DFT results

Crystal, Space group, Case, Functional, Remark, Result, lab value
AuNiPt4(110), "P4/mmm, #123", 7.8 Å thick, DFT-r2SCAN, -, DOS near EF (about ±0.2 eV) 0.980 states/eV per atom; spin polarization near the Fermi level -29.85 %; largest single-site spin moment (m_max) 1.154 μB, -
AgCuGa2Se4, "Amm2, #38", -, DFT-PBEsol, -, Debye temperature from elastic constants 231.7 K, -
WMoS2Se2, P-6m2, "neutral O interstitial, 36-atom cell, from the pure elements", rVV10, "doubtful: the cells may differ in a second way, such as a distortion that only some of them made, so their differences needn't come from the stated change", E_form -0.34 eV, -
CSi, "P3m1, #156", "N-on-C substitution (site 5 of 5), 1-in-20 replacement", DFT-r2SCAN, -, calculated widest band gap in the vicinity of the Fermi level 1.961 eV; calculated HOMO-LUMO energy gap ΔEHL 0.000 eV, "undoped CSi (4H, P63mc): band gap = 3.23 eV (approximate)"